Simulation summary

## CaZnGa2Al [I-4m2], -1.5% biaxial strain in the (001) plane
r2SCAN+SOC results
DOS near EF (about ±0.2 eV): 0.176 states/eV per atom
elastic strain energy: 4.153 meV/atom
direction-averaged in-plane stress σip (positive for tension): -2.376 GPa

## monoclinic La4Ga4O4Se3S5 [Pm, monoclinic]
HSE12s+SOC results
ΔH_mix relative to LaGaOS2 (Pbcm) and LaGaOSe2 (Pbcm): 8.917 meV/atom

## wurtzite GaAs [P63mc], +2.25% shear strain between [0001] and [11-20]
MS-B86bl results
elastic strain energy: 1.626 meV/atom
stress in shear: 0.949 GPa

## tetragonal AuInAg2 [P4/mmm, tetragonal]
PBEsol results
bulk modulus B0: 104 GPa

## rhombohedral ScAlN2 [R3m, rhombohedral], at a pressure of 16 GPa
PET-OMat-S (machine-learned potential) results
mean atomic volume: 11.6 Å3/atom

## Cu3Si2 [R-3m], +3.38% shear strain between [0001] and [1-100]
r²SCAN results
min. optical phonon freq. at Γ (imag. as negative): 77.66 1/cm

## tetragonal Ti5Ir3 [P4/mmm, tetragonal]
HSE06 results
calculated band gap: 0.00 eV

## CsRbTl2Hg2S4 [P2]
PBEsol results
remark: without LO-TO splitting
maximum zone-center phonon frequency (no LO-TO splitting): 352 1/cm

## tetragonal Ta2MoNi [P4/mmm, tetragonal]
HSE06 results
remark: doubtful: differences from other cells or methods may come from unequal k-meshes, smearings or other settings
min. optical phonon freq. at Γ (imag. as negative): 93.07 1/cm

## monoclinic RbCrTeS [Cm, monoclinic]
PBEsol results
remark: doubtful: two programs disagree under PBEsol
directionally averaged hole effective mass (harmonic mean): 3.234 m_0

## Ga2TeS5 [P1]
PBEsol results
effective mass of electrons: 0.61 m_0

## cubic CoNi3Si8 [Pm-3m, cubic], -0.75% uniaxial deformation along [110]
MACE-MPA-0 (machine-learned potential) results
mean atomic volume: 13.2 Å3/atom